Relaxed structures from a DFT study of interstitial Cu at the threading edge (a-type) dislocation in ZnO (P63mc)

They can include metastable forms and reference structures, such as a clean host or a free molecule. Learned potentials proposed many of the starting structures, and made any amorphous part.

The defect in the dipole's cell (CuO340Zn340, charge +3), relaxed in r2SCAN:
681
Lattice="27.3351 0 0 1.646 28.0585 -0.0001 0 0 10.4225" pbc="T T T"
Zn 22.972 0.193 0.01
Zn 26.433 0.35 0.004
Zn 24.413 14.153 0.007
Zn 27.404 14.447 0.001
Zn 3.067 14.695 0.002
Zn 22.859 16.886 0.026
Zn 25.8 17.268 0.025
Zn 1.502 17.487 0.031
Zn 4.566 17.664 0.008
Zn 2.929 20.434 0.03
Zn 6.087 20.531 0.001
Zn 28.393 23.111 0.037
Zn 4.353 23.242 0.01
Zn 22.91 25.463 0.042
Zn 26.441 25.696 0.041
Zn 2.543 25.856 0.018
Zn 24.055 20.126 0.072
Zn 27.176 20.272 0.09
Zn 25.202 23.015 0.188
O 18.156 8.499 1.946
O 15.03 8.657 1.945
O 11.996 8.876 1.942
O 6.23 9.216 1.936
O 9.166 9.256 1.927
O 19.794 11.307 1.942
O 16.735 11.475 1.938
O 13.727 11.7 1.939
O 4.603 11.94 1.949
O 10.781 11.985 1.935
O 7.684 12.1 1.947
O 21.351 14.116 1.941
O 18.319 14.285 1.93
O 15.326 14.537 1.935
O 12.334 14.765 1.937
O 9.252 14.901 1.946
O 19.87 17.055 1.917
O 16.911 17.374 1.933
O 13.894 17.57 1.936
O 10.815 17.702 1.944
O 21.425 19.764 1.857
O 18.568 20.213 1.945
O 15.53 20.373 1.937
O 12.426 20.487 1.942
O 20.666 22.879 1.898
O 17.435 23.068 1.921
O 14.199 23.196 1.943
O 19.618 0.142 1.99
O 22.978 0.138 2.002
O 16.201 0.299 1.971
O 26.418 0.297 1.993
O 2.542 0.501 1.983
O 12.767 0.507 1.966
O 5.971 0.671 1.979
O 9.356 0.673 1.973
O 17.948 2.917 1.969
O 21.304 2.864 1.975
O 24.669 2.901 1.978
O 0.761 3.047 1.977
O 14.543 3.071 1.965
O 4.22 3.263 1.98
O 11.104 3.293 1.973
O 7.668 3.472 1.992
O 19.654 5.631 1.959
O 22.973 5.616 1.963
O 16.325 5.721 1.958
O 26.315 5.683 1.967
O 2.376 5.847 1.971
O 12.945 5.895 1.962
O 5.837 6.149 1.987
O 9.488 6.201 1.986
O 21.33 8.428 1.951
O 24.513 8.457 1.956
O 27.664 8.591 1.959
O 3.386 8.823 1.955
O 22.893 11.274 1.952
O 25.974 11.389 1.96
O 1.653 11.633 1.96
O 24.406 14.176 1.963
O 27.394 14.452 1.97
O 3.048 14.71 1.965
O 6.118 14.884 1.956
O 22.884 16.94 1.971
O 25.817 17.265 1.992
O 1.487 17.503 1.994
O 4.553 17.673 1.97
O 7.683 17.739 1.955
O 27.188 20.285 2.046
O 2.926 20.444 1.993
O 6.083 20.531 1.967
O 9.264 20.544 1.951
O 28.38 23.1 2.014
O 4.347 23.234 1.986
O 7.644 23.294 1.965
O 10.929 23.279 1.952
O 22.932 25.397 2.046
O 19.476 25.596 1.989
O 26.401 25.598 2.029
O 2.527 25.824 2.002
O 16.043 25.807 1.962
O 5.937 25.974 1.98
O 9.303 26.018 1.967
O 12.66 25.961 1.96
O 24.209 20.159 2.06
O 25.065 22.839 2.126
Zn 19.612 2.042 2.594
Zn 22.991 2.045 2.6
Zn 16.206 2.184 2.587
Zn 26.418 2.192 2.6
Zn 2.54 2.385 2.598
Zn 12.774 2.388 2.586
Zn 5.989 2.558 2.595
Zn 9.35 2.559 2.591
Zn 21.309 4.745 2.589
Zn 17.97 4.796 2.585
Zn 24.656 4.784 2.592
Zn 0.709 4.922 2.594
Zn 14.601 4.942 2.583
Zn 4.156 5.128 2.599
Zn 11.169 5.158 2.594
Zn 7.669 5.365 2.604
Zn 19.722 7.495 2.587
Zn 22.927 7.482 2.591
Zn 26.125 7.541 2.595
Zn 16.546 7.575 2.584
Zn 1.934 7.669 2.597
Zn 13.438 7.709 2.585
Zn 4.962 7.859 2.596
Zn 10.431 7.894 2.588
Zn 21.33 10.279 2.59
Zn 24.468 10.307 2.598
Zn 18.209 10.35 2.583
Zn 27.564 10.44 2.601
Zn 15.153 10.509 2.581
Zn 3.244 10.671 2.594
Zn 12.148 10.724 2.578
Zn 6.189 11.045 2.606
Zn 9.206 11.081 2.599
Zn 19.775 13.147 2.581
Zn 22.893 13.11 2.598
Zn 25.994 13.227 2.607
Zn 16.732 13.323 2.575
Zn 1.654 13.482 2.602
Zn 13.743 13.556 2.573
Zn 4.645 13.78 2.605
Zn 10.752 13.826 2.589
Zn 7.694 13.937 2.603
Zn 21.321 15.935 2.587
Zn 24.461 15.989 2.625
Zn 18.273 16.117 2.572
Zn 27.423 16.29 2.621
Zn 15.319 16.39 2.571
Zn 3.092 16.551 2.618
Zn 12.309 16.614 2.58
Zn 6.146 16.73 2.606
Zn 9.241 16.749 2.593
Zn 22.912 18.735 2.595
Zn 19.832 18.857 2.563
Zn 25.794 19.082 2.642
Zn 16.96 19.223 2.571
Zn 13.933 19.422 2.575
Zn 4.546 19.524 2.614
Zn 7.684 19.594 2.595
Zn 10.829 19.557 2.583
Zn 18.912 22.049 2.582
Zn 15.773 22.219 2.572
Zn 2.754 22.295 2.626
Zn 12.541 22.345 2.575
Zn 6.021 22.391 2.6
Zn 9.287 22.406 2.585
Zn 21.131 24.694 2.608
Zn 17.692 24.921 2.576
Zn 28.207 24.968 2.64
Zn 4.28 25.105 2.609
Zn 10.968 25.147 2.581
Zn 14.309 25.062 2.574
Zn 7.636 25.163 2.592
Zn 22.934 27.348 2.617
Zn 19.507 27.486 2.597
Zn 26.386 27.519 2.616
Zn 2.515 27.71 2.609
Zn 16.074 27.685 2.584
Zn 12.668 27.839 2.583
Zn 5.946 27.856 2.597
Zn 9.312 27.894 2.591
Zn 1.47 19.338 2.656
Zn 21.51 21.427 2.692
Zn 26.869 22.094 2.694
Zn 24.718 24.777 2.669
Zn 7.712 8.363 2.759
Cu 23.931 21.745 3.122
O 22.466 21.572 4.382
O 16.547 7.58 4.549
O 13.437 7.711 4.548
O 10.437 7.897 4.545
O 18.203 10.351 4.546
O 15.145 10.503 4.547
O 12.136 10.719 4.546
O 9.186 11.03 4.545
O 19.769 13.15 4.542
O 16.729 13.325 4.541
O 13.729 13.544 4.542
O 10.736 13.801 4.546
O 21.323 15.939 4.54
O 18.305 16.147 4.535
O 15.324 16.382 4.54
O 12.304 16.599 4.545
O 22.943 18.71 4.539
O 19.993 18.95 4.514
O 17.033 19.22 4.539
O 13.965 19.414 4.547
O 19.616 2.046 4.583
O 22.993 2.057 4.588
O 16.214 2.189 4.575
O 26.414 2.212 4.586
O 2.535 2.404 4.586
O 12.779 2.399 4.575
O 5.982 2.563 4.589
O 9.354 2.561 4.584
O 17.973 4.807 4.566
O 21.31 4.757 4.569
O 24.655 4.802 4.572
O 0.708 4.944 4.575
O 14.603 4.956 4.566
O 4.159 5.15 4.586
O 11.163 5.177 4.581
O 7.665 5.336 4.605
O 19.723 7.503 4.554
O 22.928 7.492 4.558
O 26.127 7.551 4.561
O 1.941 7.676 4.559
O 4.969 7.864 4.554
O 7.723 8.079 4.597
O 21.331 10.285 4.553
O 24.474 10.311 4.561
O 27.577 10.435 4.565
O 3.263 10.665 4.561
O 6.215 10.991 4.553
O 22.9 13.116 4.559
O 26.011 13.222 4.57
O 1.68 13.468 4.57
O 4.666 13.755 4.563
O 7.696 13.907 4.555
O 24.483 15.992 4.581
O 27.454 16.273 4.589
O 3.104 16.543 4.581
O 6.152 16.715 4.565
O 9.239 16.732 4.554
O 25.824 19.058 4.605
O 1.445 19.346 4.622
O 4.536 19.518 4.584
O 10.838 19.548 4.553
O 7.683 19.588 4.565
O 19.227 21.995 4.564
O 15.878 22.205 4.563
O 2.71 22.291 4.614
O 12.576 22.34 4.56
O 6.006 22.391 4.583
O 9.292 22.405 4.566
O 21.195 24.639 4.612
O 17.738 24.874 4.574
O 28.177 24.949 4.634
O 4.262 25.107 4.598
O 10.975 25.15 4.568
O 14.333 25.053 4.565
O 7.63 25.169 4.578
O 22.949 27.334 4.613
O 19.528 27.466 4.593
O 26.38 27.526 4.607
O 2.501 27.718 4.599
O 16.092 27.677 4.576
O 12.678 27.843 4.573
O 5.937 27.865 4.587
O 9.312 27.902 4.579
O 26.735 22.091 4.674
O 24.726 24.699 4.658
Zn 19.612 0.176 5.212
Zn 22.973 0.192 5.223
Zn 16.201 0.316 5.198
Zn 26.432 0.349 5.219
Zn 2.55 0.529 5.208
Zn 12.771 0.518 5.19
Zn 5.977 0.678 5.199
Zn 9.362 0.675 5.192
Zn 17.943 2.939 5.191
Zn 21.299 2.894 5.2
Zn 24.67 2.936 5.2
Zn 0.767 3.078 5.198
Zn 14.542 3.086 5.186
Zn 4.226 3.28 5.195
Zn 11.103 3.305 5.186
Zn 7.672 3.447 5.195
Zn 19.651 5.642 5.185
Zn 22.971 5.629 5.189
Zn 16.32 5.724 5.176
Zn 26.318 5.693 5.186
Zn 2.389 5.848 5.177
Zn 12.933 5.891 5.165
Zn 5.87 6.155 5.16
Zn 9.449 6.216 5.151
Zn 21.327 8.425 5.19
Zn 18.156 8.493 5.184
Zn 24.51 8.45 5.195
Zn 15.039 8.645 5.182
Zn 27.661 8.576 5.197
Zn 3.378 8.812 5.199
Zn 12.016 8.868 5.186
Zn 6.249 9.174 5.208
Zn 9.167 9.218 5.2
Zn 19.786 11.298 5.189
Zn 22.891 11.261 5.201
Zn 25.982 11.367 5.208
Zn 16.731 11.47 5.182
Zn 1.663 11.612 5.205
Zn 13.727 11.69 5.182
Zn 4.62 11.919 5.202
Zn 10.775 11.969 5.19
Zn 7.689 12.087 5.207
Zn 21.337 14.094 5.199
Zn 24.419 14.139 5.222
Zn 18.31 14.291 5.18
Zn 27.424 14.412 5.222
Zn 15.312 14.525 5.178
Zn 3.074 14.692 5.213
Zn 12.324 14.754 5.186
Zn 6.133 14.877 5.208
Zn 9.253 14.895 5.199
Zn 22.872 16.87 5.205
Zn 19.88 17.094 5.179
Zn 16.898 17.361 5.181
Zn 1.526 17.481 5.242
Zn 13.886 17.56 5.186
Zn 4.579 17.666 5.222
Zn 7.694 17.738 5.205
Zn 10.815 17.698 5.194
Zn 21.534 19.853 5.246
Zn 18.605 20.181 5.182
Zn 15.555 20.355 5.188
Zn 6.099 20.533 5.217
Zn 9.275 20.546 5.199
Zn 12.439 20.482 5.19
Zn 17.562 23.021 5.21
Zn 4.356 23.245 5.229
Zn 14.245 23.187 5.189
Zn 7.654 23.303 5.204
Zn 10.948 23.283 5.192
Zn 19.487 25.596 5.208
Zn 16.06 25.802 5.189
Zn 2.543 25.854 5.232
Zn 5.946 25.991 5.209
Zn 9.311 26.027 5.195
Zn 12.671 25.965 5.188
Zn 25.878 17.18 5.266
Zn 27.214 20.259 5.312
Zn 2.956 20.44 5.25
Zn 20.94 22.815 5.268
Zn 28.402 23.109 5.292
Zn 22.93 25.46 5.254
Zn 26.442 25.695 5.269
Zn 24.28 19.716 5.473
Zn 25.264 23.048 5.488
O 6.229 9.216 7.147
O 9.166 9.255 7.138
O 10.781 11.986 7.147
O 18.326 14.303 7.143
O 15.328 14.541 7.146
O 12.335 14.767 7.149
O 22.869 16.928 7.147
O 19.893 17.1 7.133
O 16.916 17.381 7.147
O 13.899 17.573 7.149
O 18.597 20.207 7.134
O 15.559 20.367 7.148
O 19.618 0.142 7.202
O 22.981 0.152 7.212
O 16.217 0.275 7.187
O 26.416 0.296 7.205
O 2.538 0.494 7.196
O 12.779 0.491 7.179
O 5.971 0.665 7.191
O 9.361 0.665 7.185
O 17.946 2.915 7.18
O 21.302 2.866 7.187
O 24.672 2.906 7.189
O 0.762 3.047 7.188
O 14.548 3.061 7.178
O 4.219 3.26 7.192
O 11.109 3.285 7.185
O 7.669 3.468 7.204
O 19.653 5.632 7.171
O 22.973 5.618 7.175
O 16.324 5.72 7.169
O 26.316 5.686 7.178
O 2.376 5.847 7.183
O 12.948 5.891 7.174
O 5.837 6.148 7.199
O 9.491 6.198 7.197
O 21.329 8.429 7.162
O 18.155 8.5 7.158
O 24.513 8.459 7.168
O 27.664 8.594 7.171
O 15.03 8.659 7.157
O 3.385 8.825 7.168
O 11.996 8.875 7.155
O 19.793 11.309 7.153
O 22.893 11.277 7.163
O 25.973 11.394 7.172
O 16.737 11.482 7.15
O 1.651 11.639 7.174
O 13.728 11.702 7.151
O 4.602 11.942 7.16
O 7.684 12.1 7.159
O 21.348 14.115 7.152
O 24.405 14.183 7.176
O 27.387 14.466 7.189
O 3.045 14.715 7.176
O 6.117 14.886 7.168
O 9.252 14.902 7.158
O 25.799 17.305 7.227
O 1.475 17.508 7.204
O 4.548 17.675 7.184
O 7.681 17.741 7.168
O 10.817 17.704 7.156
O 21.486 19.928 7.156
O 2.902 20.44 7.21
O 6.074 20.528 7.181
O 9.266 20.543 7.164
O 12.439 20.485 7.154
O 21.086 22.726 7.224
O 17.619 22.994 7.179
O 4.321 23.221 7.203
O 14.262 23.174 7.164
O 7.641 23.288 7.179
O 10.949 23.271 7.167
O 22.95 25.434 7.247
O 19.53 25.538 7.197
O 26.387 25.602 7.249
O 2.514 25.807 7.214
O 16.08 25.77 7.174
O 12.676 25.946 7.173
O 5.932 25.966 7.193
O 9.307 26.011 7.179
O 24.127 20.124 7.292
O 27.123 20.282 7.261
O 24.914 22.845 7.325
O 28.298 23.062 7.257
Zn 19.609 2.039 7.806
Zn 22.993 2.052 7.813
Zn 16.211 2.167 7.798
Zn 26.417 2.191 7.811
Zn 2.538 2.38 7.808
Zn 12.779 2.376 7.796
Zn 5.989 2.554 7.806
Zn 9.352 2.554 7.802
Zn 21.307 4.747 7.8
Zn 17.968 4.794 7.796
Zn 24.657 4.787 7.804
Zn 0.709 4.922 7.805
Zn 14.602 4.935 7.794
Zn 4.156 5.126 7.811
Zn 11.172 5.153 7.804
Zn 7.67 5.362 7.815
Zn 19.721 7.496 7.798
Zn 22.927 7.484 7.802
Zn 26.126 7.543 7.807
Zn 16.546 7.575 7.795
Zn 1.933 7.669 7.809
Zn 13.439 7.707 7.795
Zn 4.962 7.858 7.808
Zn 10.431 7.892 7.799
Zn 21.33 10.281 7.8
Zn 24.467 10.309 7.81
Zn 18.208 10.352 7.794
Zn 27.563 10.443 7.813
Zn 15.155 10.512 7.791
Zn 3.242 10.674 7.806
Zn 12.149 10.724 7.789
Zn 6.188 11.046 7.816
Zn 9.206 11.081 7.81
Zn 19.772 13.149 7.792
Zn 22.893 13.114 7.81
Zn 25.991 13.232 7.821
Zn 16.74 13.334 7.784
Zn 1.65 13.49 7.816
Zn 13.745 13.558 7.785
Zn 4.641 13.783 7.815
Zn 10.753 13.828 7.8
Zn 7.694 13.938 7.814
Zn 21.315 15.934 7.799
Zn 24.448 16.001 7.835
Zn 18.298 16.144 7.778
Zn 27.406 16.308 7.844
Zn 15.328 16.395 7.783
Zn 3.081 16.558 7.828
Zn 12.313 16.617 7.792
Zn 6.143 16.733 7.817
Zn 9.242 16.751 7.805
Zn 19.919 18.929 7.763
Zn 17.006 19.233 7.788
Zn 13.956 19.428 7.785
Zn 4.529 19.528 7.827
Zn 7.681 19.598 7.807
Zn 10.837 19.561 7.794
Zn 22.638 21.512 7.817
Zn 19.238 21.975 7.762
Zn 15.879 22.209 7.767
Zn 2.703 22.293 7.834
Zn 12.578 22.344 7.781
Zn 6.008 22.391 7.81
Zn 9.295 22.406 7.794
Zn 21.203 24.64 7.818
Zn 17.735 24.874 7.791
Zn 28.182 24.947 7.845
Zn 14.329 25.047 7.785
Zn 4.272 25.097 7.82
Zn 10.976 25.142 7.792
Zn 7.636 25.159 7.804
Zn 19.525 27.444 7.805
Zn 22.942 27.355 7.831
Zn 26.38 27.512 7.828
Zn 2.509 27.698 7.819
Zn 16.087 27.657 7.793
Zn 5.944 27.849 7.808
Zn 12.675 27.828 7.793
Zn 9.314 27.889 7.802
Zn 22.847 18.691 7.859
Zn 1.422 19.352 7.857
Zn 26.66 22.096 7.882
Zn 24.693 24.706 7.891
Zn 7.711 8.365 7.971
Zn 25.722 19.127 7.957
O 16.724 13.32 9.749
O 18.29 16.132 9.741
O 19.911 18.917 9.722
O 19.614 2.047 9.795
O 22.993 2.059 9.801
O 16.214 2.187 9.785
O 26.415 2.214 9.797
O 2.535 2.405 9.796
O 12.778 2.399 9.785
O 5.982 2.563 9.799
O 9.354 2.562 9.795
O 17.973 4.807 9.777
O 21.31 4.758 9.78
O 24.655 4.803 9.784
O 0.708 4.946 9.786
O 14.603 4.955 9.777
O 4.16 5.152 9.796
O 11.162 5.177 9.791
O 7.665 5.337 9.815
O 19.724 7.503 9.765
O 22.929 7.493 9.77
O 16.547 7.579 9.76
O 26.127 7.553 9.772
O 1.94 7.679 9.771
O 13.435 7.71 9.759
O 4.967 7.867 9.766
O 10.435 7.897 9.756
O 7.721 8.08 9.809
O 18.203 10.349 9.757
O 21.331 10.285 9.764
O 24.475 10.313 9.772
O 27.575 10.441 9.776
O 15.142 10.501 9.757
O 3.256 10.672 9.773
O 12.134 10.718 9.757
O 6.212 10.993 9.764
O 9.184 11.03 9.756
O 19.767 13.146 9.753
O 22.9 13.116 9.771
O 26.005 13.231 9.782
O 1.661 13.486 9.784
O 13.726 13.542 9.754
O 4.658 13.758 9.773
O 10.733 13.8 9.757
O 7.692 13.908 9.766
O 21.324 15.934 9.753
O 24.458 16.003 9.789
O 27.395 16.32 9.81
O 15.316 16.38 9.753
O 3.082 16.547 9.793
O 12.299 16.598 9.757
O 6.142 16.716 9.777
O 9.233 16.733 9.765
O 22.9 18.697 9.79
O 17.006 19.221 9.76
O 1.403 19.349 9.827
O 13.951 19.414 9.758
O 4.519 19.517 9.796
O 10.831 19.548 9.764
O 7.674 19.587 9.776
O 22.56 21.511 9.845
O 19.206 21.978 9.763
O 15.864 22.205 9.759
O 2.71 22.288 9.821
O 12.571 22.341 9.765
O 6.004 22.39 9.791
O 9.289 22.405 9.775
O 21.197 24.636 9.825
O 17.738 24.886 9.784
O 28.178 24.96 9.841
O 4.262 25.107 9.808
O 14.331 25.058 9.774
O 7.63 25.169 9.788
O 10.974 25.152 9.778
O 22.946 27.338 9.832
O 19.528 27.459 9.799
O 26.379 27.533 9.822
O 2.502 27.72 9.808
O 16.09 27.679 9.782
O 12.677 27.844 9.782
O 5.937 27.865 9.797
O 9.311 27.903 9.789
O 25.67 19.18 9.912
O 26.719 22.105 9.889
O 24.715 24.714 9.91
Zn 21.438 19.884 10.316
Zn 20.981 22.751 10.342
Zn 19.605 0.177 10.419
Zn 16.203 0.311 10.402
Zn 2.551 0.53 10.417
Zn 12.771 0.518 10.398
Zn 5.977 0.678 10.409
Zn 9.361 0.676 10.402
Zn 17.941 2.939 10.402
Zn 21.298 2.895 10.41
Zn 24.671 2.937 10.411
Zn 0.768 3.079 10.408
Zn 14.542 3.084 10.395
Zn 4.226 3.281 10.405
Zn 11.103 3.304 10.396
Zn 7.672 3.448 10.405
Zn 19.65 5.642 10.396
Zn 22.972 5.63 10.4
Zn 16.319 5.724 10.387
Zn 26.319 5.695 10.397
Zn 2.39 5.851 10.388
Zn 12.933 5.889 10.375
Zn 5.87 6.157 10.37
Zn 9.45 6.215 10.361
Zn 21.328 8.425 10.401
Zn 18.156 8.491 10.395
Zn 24.511 8.452 10.406
Zn 15.037 8.644 10.393
Zn 27.661 8.581 10.408
Zn 3.376 8.818 10.408
Zn 12.015 8.867 10.397
Zn 6.247 9.176 10.42
Zn 9.166 9.218 10.411
Zn 19.786 11.295 10.401
Zn 22.892 11.261 10.412
Zn 25.98 11.376 10.418
Zn 16.729 11.466 10.392
Zn 1.657 11.626 10.413
Zn 13.726 11.689 10.393
Zn 4.617 11.922 10.413
Zn 10.774 11.969 10.4
Zn 7.688 12.087 10.417
Zn 21.336 14.091 10.409
Zn 18.305 14.282 10.388
Zn 15.31 14.523 10.388
Zn 12.321 14.754 10.396
Zn 6.129 14.876 10.418
Zn 9.251 14.895 10.409
Zn 19.869 17.073 10.383
Zn 16.894 17.358 10.385
Zn 13.882 17.561 10.394
Zn 7.687 17.738 10.415
Zn 10.81 17.699 10.403
Zn 18.571 20.194 10.396
Zn 15.535 20.366 10.394
Zn 9.268 20.546 10.408
Zn 12.429 20.486 10.399
Zn 17.566 23.017 10.36
Zn 14.242 23.189 10.387
Zn 7.651 23.302 10.412
Zn 10.945 23.283 10.398
Zn 19.494 25.583 10.419
Zn 16.059 25.804 10.399
Zn 5.945 25.99 10.419
Zn 9.31 26.028 10.405
Zn 12.67 25.966 10.398
